First-principles data

Ti6Ga2N in No. 139 | r2SCAN meta-GGA | N 2p orbital occupancy per atom: 4.2 | occupied N 2p band center relative to the Fermi level: -5.29 eV
BiMgFe2O6 in No. 146 | r2SCAN+U | Bi 6s orbital occupancy per atom: 1.5 | occupied Bi 6s band center relative to the Fermi level: -8.98 eV | Bi 6p orbital occupancy per atom: 1.2 | occupied Bi 6p band center relative to the Fermi level: -4.85 eV | Fe 3d orbital occupancy per atom: 5.7 | occupied Fe 3d band center relative to the Fermi level: -6.30 eV
CsK2PdO2 in No. 58 | r2SCAN+rVV10 | Cs 5p orbital occupancy per atom: 5.9 | cesium 5p band centre (filled states only, valence band top at zero): -9.42 eV | K 3p orbital occupancy per atom: 5.9 | potassium 3p band centre (filled states only, valence band top at zero): -14.06 eV | Pd 4d orbital occupancy per atom: 8.8 | palladium 4d band centre (filled states only, valence band top at zero): -2.43 eV
RbK2ZnH5 in I4/mcm | r2SCAN meta-GGA | H 1s orbital occupancy per atom: 1.6 | hydrogen 1s band centre (filled states only, valence band top at zero): -1.62 eV
BaRe2O8·H2O in No. 2 | r2SCAN meta-GGA | H 1s orbital occupancy per atom: 0.3 | hydrogen 1s band centre (filled states only, valence band top at zero): -6.14 eV
V2Cr3Si3 in No. 72 | r2SCAN meta-GGA | V 3d orbital occupancy per atom: 4.1 | occupied V 3d band center relative to the Fermi level: -1.94 eV | Cr 3d orbital occupancy per atom: 5.2 | occupied Cr 3d band center relative to the Fermi level: -2.38 eV | Si 3p orbital occupancy per atom: 3.0 | occupied Si 3p band center relative to the Fermi level: -4.05 eV
Au11In9 in C2/m | r2SCAN meta-GGA | Au 5d orbital occupancy per atom: 9.6 | occupied Au 5d band center relative to the Fermi level: -5.01 eV | In 5s orbital occupancy per atom: 1.3 | occupied In 5s band center relative to the Fermi level: -5.78 eV | In 5p orbital occupancy per atom: 2.1 | occupied In 5p band center relative to the Fermi level: -3.87 eV
BaCaCuS3 in No. 12 | r2SCAN meta-GGA | Ba 5p orbital occupancy per atom: 6.0 | occupied Ba 5p band center relative to the Fermi level: -12.23 eV | Cu 3d orbital occupancy per atom: 9.6 | occupied Cu 3d band center relative to the Fermi level: -2.43 eV | S 3p orbital occupancy per atom: 5.2 | occupied S 3p band center relative to the Fermi level: -2.05 eV
C14H20BClFeOSn in No. 2 | r2SCAN+rVV10 | O 2p orbital occupancy per atom: 4.3 | oxygen 2p band centre (filled states only, valence band top at zero): -5.61 eV | Cl 3p orbital occupancy per atom: 5.5 | chlorine 3p band centre (filled states only, valence band top at zero): -2.85 eV
Er3Pt in No. 62 | r2SCAN meta-GGA | Er 5d orbital occupancy per atom: 2.0 | occupied Er 5d band center relative to the Fermi level: -1.75 eV | Pt 5d orbital occupancy per atom: 8.9 | occupied Pt 5d band center relative to the Fermi level: -3.97 eV
FePd2Zn in No. 123 | r2SCAN meta-GGA | Fe 3d orbital occupancy per atom: 6.5 | occupied Fe 3d band center relative to the Fermi level: -3.42 eV | Pd 4d orbital occupancy per atom: 9.4 | occupied Pd 4d band center relative to the Fermi level: -3.41 eV | Zn 3d orbital occupancy per atom: 10 | occupied Zn 3d band center relative to the Fermi level: -7.48 eV
PaIrS4 in No. 66 | r2SCAN meta-GGA | Pa 6d orbital occupancy per atom: 2.7 | Pa 5f orbital occupancy per atom: 1.7 | protactinium 5f band centre (filled states only, valence band top at zero): -1.49 eV | Ir 5d orbital occupancy per atom: 7.5 | iridium 5d band centre (filled states only, valence band top at zero): -2.93 eV | S 3p orbital occupancy per atom: 4.3
C8H18Cl2N2PtS2 in P-1 | r2SCAN+rVV10 | N 2p orbital occupancy per atom: 3.9 | nitrogen 2p band centre (filled states only, valence band top at zero): -5.98 eV | H 1s orbital occupancy per atom: 0.6 | hydrogen 1s band centre (filled states only, valence band top at zero): -5.84 eV | Pt 5d orbital occupancy per atom: 8.5 | platinum 5d band centre (filled states only, valence band top at zero): -1.74 eV
Cs2KInAs2 in Ibam | r2SCAN+rVV10 | In 5p orbital occupancy per atom: 1.8 | As 4s orbital occupancy per atom: 1.7 | arsenic 4s band centre (filled states only, valence band top at zero): -9.38 eV | As 4p orbital occupancy per atom: 4.3 | arsenic 4p band centre (filled states only, valence band top at zero): -1.07 eV
K3Np3SnS8 in No. 166 | r2SCAN+rVV10 | K 3p orbital occupancy per atom: 6.0 | occupied K 3p band center relative to the Fermi level: -14.37 eV | Np 6d orbital occupancy per atom: 2.0 | Np 5f orbital occupancy per atom: 4.1 | occupied Np 5f band center relative to the Fermi level: -0.90 eV | Sn 5s orbital occupancy per atom: 1.4
Ba2CaCuNi2F14 in No. 15 | r2SCAN+U | Ba 5p orbital occupancy per atom: 6.0 | barium 5p band centre (filled states only, valence band top at zero): -9.68 eV | Cu 3d orbital occupancy per atom: 9.1 | copper 3d band centre (filled states only, valence band top at zero): -2.52 eV | Ni 3d orbital occupancy per atom: 7.9 | nickel 3d band centre (filled states only, valence band top at zero): -3.43 eV
CaFe2Ga2C in No. 123 | r2SCAN meta-GGA | Fe 3d orbital occupancy per atom: 6.7 | occupied Fe 3d band center relative to the Fermi level: -2.94 eV | Ga 4s orbital occupancy per atom: 1.3 | occupied Ga 4s band center relative to the Fermi level: -7.20 eV | Ga 4p orbital occupancy per atom: 2.5 | occupied Ga 4p band center relative to the Fermi level: -3.12 eV
Ca4Au3In in No. 25 | r2SCAN meta-GGA | Au 5d orbital occupancy per atom: 9.8 | occupied Au 5d band center relative to the Fermi level: -4.75 eV | In 5s orbital occupancy per atom: 1.6 | occupied In 5s band center relative to the Fermi level: -5.42 eV | In 5p orbital occupancy per atom: 3.0 | occupied In 5p band center relative to the Fermi level: -1.71 eV
TlNpCl5 in No. 15 | r2SCAN+U | Tl 6s orbital occupancy per atom: 2.0 | thallium 6s band centre (filled states only, valence band top at zero): -2.86 eV | Tl 6p orbital occupancy per atom: 0.6 | Np 6d orbital occupancy per atom: 2.1 | Np 5f orbital occupancy per atom: 3.8 | neptunium 5f band centre (filled states only, valence band top at zero): -1.01 eV
Bi2Cu(SeO3)4 in No. 14 | r2SCAN+U | Se 4p orbital occupancy per atom: 2.1 | selenium 4p band centre (filled states only, valence band top at zero): -4.88 eV | O 2p orbital occupancy per atom: 4.9 | oxygen 2p band centre (filled states only, valence band top at zero): -2.85 eV
rock-salt cesium fluoride in No. 225 | r2SCAN meta-GGA | Cs 5p orbital occupancy per atom: 5.9 | cesium 5p band centre (filled states only, valence band top at zero): -5.43 eV | F 2p orbital occupancy per atom: 5.9 | fluorine 2p band centre (filled states only, valence band top at zero): -0.50 eV
SrSb2F12 in No. 2 | r2SCAN+rVV10 | Sb 5s orbital occupancy per atom: 0.6 | antimony 5s band centre (filled states only, valence band top at zero): -6.70 eV | Sb 5p orbital occupancy per atom: 0.8 | antimony 5p band centre (filled states only, valence band top at zero): -3.56 eV | F 2p orbital occupancy per atom: 5.6 | fluorine 2p band centre (filled states only, valence band top at zero): -1.49 eV
MnAu3Ga in Cmcm | r2SCAN meta-GGA | Mn 3d orbital occupancy per atom: 5.5 | occupied Mn 3d band center relative to the Fermi level: -3.50 eV | Au 5d orbital occupancy per atom: 9.7 | occupied Au 5d band center relative to the Fermi level: -5.10 eV | Ga 4s orbital occupancy per atom: 1.4 | occupied Ga 4s band center relative to the Fermi level: -6.98 eV
Sc4Pt2Ag3 in No. 164 | r2SCAN meta-GGA | Sc 3d orbital occupancy per atom: 1.8 | occupied Sc 3d band center relative to the Fermi level: -2.20 eV | Pt 5d orbital occupancy per atom: 9.0 | occupied Pt 5d band center relative to the Fermi level: -3.63 eV | Ag 4d orbital occupancy per atom: 9.8 | occupied Ag 4d band center relative to the Fermi level: -5.25 eV
manganese(III) carbonate (Mn2(CO3)3) in No. 1 | r2SCAN+U | Mn 3d orbital occupancy per atom: 4.9 | manganese 3d band centre (filled states only, valence band top at zero): -3.88 eV | C 2p orbital occupancy per atom: 1.4 | carbon 2p band centre (filled states only, valence band top at zero): -6.79 eV | O 2p orbital occupancy per atom: 4.8 | oxygen 2p band centre (filled states only, valence band top at zero): -4.14 eV
LaRh2IrAl4 in No. 166 | r2SCAN meta-GGA | La 5d orbital occupancy per atom: 2.2 | occupied La 5d band center relative to the Fermi level: -1.53 eV | La 4f orbital occupancy per atom: 0.1 | occupied La 4f band center relative to the Fermi level: -1.30 eV | Rh 4d orbital occupancy per atom: 8.5 | occupied Rh 4d band center relative to the Fermi level: -2.77 eV
C6H6ClO2PSn in No. 2 | r2SCAN+rVV10 | Sn 5s orbital occupancy per atom: 1.7 | tin 5s band centre (filled states only, valence band top at zero): -3.29 eV | Sn 5p orbital occupancy per atom: 1.1 | tin 5p band centre (filled states only, valence band top at zero): -2.53 eV | H 1s orbital occupancy per atom: 0.8 | hydrogen 1s band centre (filled states only, valence band top at zero): -5.26 eV
NiMnTe4 in No. 10 | r2SCAN+rVV10 | Ni 3d orbital occupancy per atom: 8.8 | occupied Ni 3d band center relative to the Fermi level: -2.53 eV | Mn 3d orbital occupancy per atom: 5.5 | occupied Mn 3d band center relative to the Fermi level: -3.43 eV | Te 5s orbital occupancy per atom: 1.9 | occupied Te 5s band center relative to the Fermi level: -11.58 eV
(H3O)Br·3H2O in P21 | r2SCAN+rVV10 | O 2p orbital occupancy per atom: 5.0 | oxygen 2p band centre (filled states only, valence band top at zero): -4.75 eV | H 1s orbital occupancy per atom: 0.4 | hydrogen 1s band centre (filled states only, valence band top at zero): -7.49 eV | Br 4p orbital occupancy per atom: 5.6 | bromine 4p band centre (filled states only, valence band top at zero): -0.57 eV
tantalum nitride (TaN) in No. 109 | r2SCAN meta-GGA | Ta 5d orbital occupancy per atom: 3.3 | tantalum 5d band centre (filled states only, valence band top at zero): -3.77 eV | N 2p orbital occupancy per atom: 4.1 | nitrogen 2p band centre (filled states only, valence band top at zero): -5.63 eV
MgZnInBr5 in No. 15 | r2SCAN+rVV10 | Zn 3d orbital occupancy per atom: 10 | zinc 3d band centre (filled states only, valence band top at zero): -6.53 eV | In 5s orbital occupancy per atom: 2.0 | indium 5s band centre (filled states only, valence band top at zero): -2.12 eV | In 5p orbital occupancy per atom: 0.8 | Br 4p orbital occupancy per atom: 5.6
SrGa4Al3 in No. 123 | r2SCAN meta-GGA | Ga 4s orbital occupancy per atom: 1.1 | occupied Ga 4s band center relative to the Fermi level: -6.33 eV | Ga 4p orbital occupancy per atom: 2.1 | occupied Ga 4p band center relative to the Fermi level: -3.45 eV | Al 3p orbital occupancy per atom: 2.2 | occupied Al 3p band center relative to the Fermi level: -3.59 eV